formula & functional & remark & result \\
\hline
Er on Cd2SeTe(001) & r²SCAN with HSE06 band edges & this method failed a lab check: a barrier's change between two contacts on one III–V crystal; this method failed a lab check: a barrier's change between two nitrides or other such compounds on Si or Ge; 4f levels left out & electron Schottky barrier -0.22 eV; hole Schottky barrier 1.31 eV \\
P42/mnm GeO2(100) on Cmce P(010) & r²SCAN+rVV10 with HSE06 band edges & - & valence band offset E$_{v}$(GeO$_{2}$) − E$_{v}$(P) -4.45 eV; conduction band offset E$_{c}$(GeO$_{2}$) − E$_{c}$(P) -1.09 eV \\